{"formula": "amorphous HfO2 with 6.7 OH per nm²", "case": "tetrakis(dimethylamido)hafnium adsorbed on a full inhibitor layer of 1-hexyne (bound by BuCCH + OH* → C6H9* + H2O; 5.0 per nm²), 1.19 nm² cell", "xc": "transition-state theory on optB88-vdW//r2SCAN+rVV10", "remark": "not checked against measurements; one patch of a glass that a learned potential made; with estimated vibrations", "Arrhenius E_des for intact molecular desorption at 250 °C [eV]": 0.95, "base-10 logarithm of the rate constant for desorption of the intact molecule in s⁻¹ at 150 °C": 7.7, "base-10 logarithm of the rate constant for desorption of the intact molecule in s⁻¹ at 250 °C": 9.9, "base-10 logarithm of the rate constant for desorption of the intact molecule in s⁻¹ at 350 °C": 11.4}